DFT results

| Crystal | Symmetry | Case | Theory | Remark | Result |
|---|---|---|---|---|---|
| CuMnGaS3 (copper manganese gallium sulfide) | Cm | - | r2SCAN and HSE06 | signs depend on the cell's orientation | d11 2.1 pC/N; d12 -0.3 pC/N; d13 -1.7 pC/N; d15 1.6 pC/N; d24 1.4 pC/N; d26 -4.3 pC/N |
| RhF3 (rhodium fluoride) | R-3c | - | r2SCAN | - | vibrational frequency with the highest IR intensity 553 cm^-1; integrated IR intensity (strongest peak) 643 km/mol; ΣI_IR 1050 km/mol; maximum polar-mode LO frequency ωLO 610 cm^-1 |
| SrCaCrF7 | Pnma | at 300 K | r2SCAN+U | - | phonon frequency at 50% of cumulative κ_lat (grain size 100 nm) 75 cm^-1; phonon frequency at 90% of cumulative κ_lat (grain size 100 nm) 297 cm^-1 |
| Fe2TeO6 | P42/mnm | Te 3d5/2 core level | HSE06 | - | binding energy relative to the valence band maximum 570.83 eV |
| C2H3CuN4 | P21/c | - | r2SCAN and r2SCAN+rVV10 | - | static k value 4 |
| MgV4O10 (magnesium vanadium oxide) | Amm2 | T/K = 300 | r2SCAN+U | - | phonon frequency at which cumulative κ_lat reaches 50% of the total 65 cm^-1; phonon frequency at which cumulative κ_lat reaches 90% of the total 434 cm^-1 |
| Mn3Nb6O11 (manganese niobium oxide) | P-3m1 | T/K = 300 | r2SCAN+U | - | single-grain lattice thermal conductivity κl (a axis, 100 nm grain) 6.8 W/mK; single-grain lattice thermal conductivity κl (b axis, 100 nm grain) 6.8 W/mK; lattice thermal conductivity along the c axis within a single 100 nm grain 5.0 W/mK |
| Sr2CdWO6 (strontium cadmium tungsten oxide) | P21/c | - | r2SCAN | - | high-frequency relative permittivity 4.34; phonon contribution to the static permittivity 17.7; real part of the refractive index 2.08; Δn 0.015; reflectance in the transparent region below the gap 0.123; electronic contribution to the polarizability 17.2 Å³ per formula unit |
| Ba3La4O9 (barium lanthanum oxide) | R3 | mobile holes (h⁺) | r2SCAN + SOC | - | S (900 K, doping 1e+18 cm⁻³) 796 μV K⁻¹; S (900 K, doping 1e+19 cm⁻³) 597 μV K⁻¹; S (900 K, doping 1e+20 cm⁻³) 399 μV K⁻¹; S (900 K, doping 1e+21 cm⁻³) 201 μV K⁻¹ |
| Rb3Mn2Cl7 (rubidium manganese chloride) | I4/mmm | - | r2SCAN+U+rVV10 | - | ΔHf -2.0 eV atom⁻¹ |
| TlInS2 (thallium indium sulfide) | R-3m | - | r2SCAN | - | F_vib including zero-point energy at 50 K 24 meV atom⁻¹; F_vib including zero-point energy at 100 K 17 meV atom⁻¹; F_vib including zero-point energy at 200 K -9 meV atom⁻¹; F_vib including zero-point energy at 298 K -47 meV atom⁻¹; F_vib including zero-point energy at 600 K -206 meV atom⁻¹; F_vib including zero-point energy at 1000 K -476 meV atom⁻¹ |
| Zn2GeSiN4 | I-4 | - | r2SCAN | - | effective e33 along the optimum direction 0.47 C/m2; maximum longitudinal piezoelectric strain coefficient 1.5 pC/N; maximum piezoelectric strain constant in shear 2.7 pC/N; absolute value of the hydrostatic piezoelectric charge coefficient 0.0 pC/N; maximum longitudinal piezoelectric voltage coefficient 17.0 mV m/N; largest squared electromechanical coupling coefficient for thickness vibration 0.6 % |
| intermetallic MgTiIr2 | Fm-3m | T/K = 600 | r2SCAN | - | phonon frequency at 50% of cumulative κ_lat (grain size 100 nm) 88 cm^-1; phonon frequency at 90% of cumulative κ_lat (grain size 100 nm) 143 cm^-1 |
| alpha-quartz SiO2 | P3221 | - | r2SCAN | signs depend on the cell's orientation | lattice contribution to the linear electro-optic coefficient r11 -0.04 pm/V; lattice contribution to the linear electro-optic coefficient r41 -0.07 pm/V |
| MnTa3(PO4)6 | P1 | - | r2SCAN+U | without LO-TO splitting | highest optical phonon frequency at Γ 1292 cm^-1 |
| InSe (indium selenide) | C2/m | T/K = 300 | r2SCAN+rVV10 | - | phonon frequency at which cumulative κ_lat reaches 50% of the total 32 cm^-1; phonon frequency at which cumulative κ_lat reaches 90% of the total 80 cm^-1 |
| Ag2GeSeS2 | Cmc21 | - | r2SCAN | signs depend on the cell's orientation | electro-optical coefficient r33 -5.51 pm/V; electro-optical coefficient r51 5.24 pm/V; electro-optical coefficient r13 4.39 pm/V; electro-optical coefficient r23 3.40 pm/V; electro-optical coefficient r42 2.99 pm/V |
| Y4Te2SeS4 | C2/m | T/K = 300 | r2SCAN+rVV10 | - | third-order force as a percentage of the second-order force for classical thermal displacements 18; four-phonon percentage of the total scattering rate of heat-carrying phonons 12; coherences' conductivity κC as a percentage of total lattice thermal conductivity 6 |
| MgGeAs2 | I-42d | - | r2SCAN | - | wavenumber shift per unit pressure of the highest-lying mode 7.1 cm-1/GPa; mode Grüneisen parameter γ of the highest optical phonon 1.44; lowest Grüneisen parameter among modes from 50 cm-1 upward -1.7; B0 59 GPa |
| Y2TiMoO8 (yttrium titanium molybdenum oxide) | I-4 | mobile holes (h⁺) | HSE06 + SOC | - | S (900 K, doping 1e+18 cm⁻³) 861 μV K⁻¹; S (900 K, doping 1e+19 cm⁻³) 662 μV K⁻¹; S (900 K, doping 1e+20 cm⁻³) 464 μV K⁻¹; S (900 K, doping 1e+21 cm⁻³) 265 μV K⁻¹ |
| γ-LiBO2 | - | mobile holes (h⁺) | HSE06 + SOC | - | peak thermoelectric power factor per relaxation time at 300 K 24 ×10¹⁰ W/(m K² s); peak thermoelectric power factor per relaxation time at 600 K 59 ×10¹⁰ W/(m K² s); peak thermoelectric power factor per relaxation time at 900 K 72 ×10¹⁰ W/(m K² s) |
| Tl3VS4 (thallium vanadium sulfide) | I-43m | - | HSE06 | - | high-frequency relative permittivity 7.13; real part of the refractive index 2.67; Δn 0.000; reflectance in the transparent region below the gap 0.207; electronic contribution to the polarizability 33.8 Å³ per formula unit |
| RuAsTe | P21/c | - | r2SCAN | - | maximum polar-mode LO frequency ωLO 317 cm^-1 |
| RbNbB2O6 | Pmn21 | - | r2SCAN | - | % change in a per 1% change in cell volume 0.20; percent change in lattice parameter b per 1% change in volume 0.28; % change in c per 1% change in cell volume 0.53 |
| KLi6TaO6 (potassium lithium tantalum oxide) | R-3m | mobile holes (h⁺) | r2SCAN + SOC | - | S (900 K, doping 1e+18 cm⁻³) 803 μV K⁻¹; S (900 K, doping 1e+19 cm⁻³) 604 μV K⁻¹; S (900 K, doping 1e+20 cm⁻³) 409 μV K⁻¹; S (900 K, doping 1e+21 cm⁻³) 231 μV K⁻¹ |
| In3AsSe3 | Cm | - | r2SCAN and r2SCAN+rVV10 | - | high-frequency relative permittivity 7.97; phonon contribution to the static permittivity 5.29; real part of the refractive index 2.82; Δn 0.124; reflectance in the transparent region below the gap 0.227; electronic contribution to the polarizability 34.1 Å³ per formula unit |
| BaCu2SiTe4 | I222 | - | r2SCAN + SOC | The undoped crystal's own electrons and holes change the coefficient by 10 μV/K or more up to 10¹⁹ per cm³ at 300 K, up to 10¹⁹ at 600 K and up to 10²⁰ at 900 K, and the second set's often at heavier doping and lower temperature too. Those values, of which some even have their sign reversed, hang on the gap, and on giving electrons and holes the same relaxation time. r2SCAN usually makes a gap too narrow. HSE06 gives these bands a gap of 0.59 eV | carrier concentration n = p in the undoped material at 300 K 1.1e+18 cm^-3; carrier concentration n = p in the undoped material at 600 K 7.1e+18 cm^-3; carrier concentration n = p in the undoped material at 900 K 1.8e+19 cm^-3 |
| MgZn3Se4 (magnesium zinc selenide) | I-42m | - | r2SCAN | - | high-frequency relative permittivity 5.77; phonon contribution to the static permittivity 2.95; real part of the refractive index 2.40; Δn 0.000; reflectance in the transparent region below the gap 0.170; electronic contribution to the polarizability 27.7 Å³ per formula unit |
| TaRuAs (tantalum ruthenium arsenide) | F-43m | mobile holes (h⁺) | r2SCAN + SOC | The undoped crystal's own electrons and holes change the coefficient by 10 μV/K or more up to 10¹⁹ per cm³ at 900 K, and the second set's often at heavier doping and lower temperature too. Those values hang on the gap, and on giving electrons and holes the same relaxation time. r2SCAN usually makes a gap too narrow. HSE06 gives these bands a gap of 1.32 eV | S (300 K, doping 1e+18 cm⁻³) 577 μV K⁻¹; S (300 K, doping 1e+19 cm⁻³) 381 μV K⁻¹; S (300 K, doping 1e+20 cm⁻³) 199 μV K⁻¹; S (300 K, doping 1e+21 cm⁻³) 76 μV K⁻¹ |
| MgZr2O5 (magnesium zirconium oxide) | Cmcm | - | r2SCAN | - | ΔHf -3.5 eV atom⁻¹ |
| Zn4TeSe3 | R3m | - | r2SCAN and r2SCAN+rVV10 | signs depend on the cell's orientation | lattice contribution to the linear electro-optic coefficient r33 0.00 pm/V; lattice contribution to the linear electro-optic coefficient r22 -0.15 pm/V; lattice contribution to the linear electro-optic coefficient r13 0.11 pm/V; lattice contribution to the linear electro-optic coefficient r51 0.09 pm/V |
| rhombohedral BaCeO3 | R-3c | mobile holes (h⁺) | r2SCAN + SOC | - | S (300 K, doping 1e+18 cm⁻³) 531 μV K⁻¹; S (300 K, doping 1e+19 cm⁻³) 336 μV K⁻¹; S (300 K, doping 1e+20 cm⁻³) 170 μV K⁻¹; S (300 K, doping 1e+21 cm⁻³) 89 μV K⁻¹ |